[PBEsol] (11-20) SrCaNiZn surface [R3m], slab thickness = 4.2 Å: γ_surf = 0.69 J/m2
[BLYP] (010) Rb2CaSn2Se4 surface [C2/m], slab thickness = 6.2 Å (remark: doubtful: it includes the strain energy of another functional's geometry): γ_surf = 0.28 J/m2
[PET-OMAD-S (machine-learned potential)] (11-20) ScZrP2 surface [R-3m], slab thickness = 3.7 Å: γ_surf = 1.60 J/m2
[HISS+SOC] (110) MgHfNiZn surface [F-43m], slab thickness = 4.4 Å (remark: doubtful: it includes the strain energy of another functional's geometry): γ_surf = 1.42 J/m2